First-principles data

| formula | space group | functional | formation energy [eV atom⁻¹] |
|---|---|---|---|
| BiIrLi | P4/nmm | r2SCAN+rVV10 | -0.23 |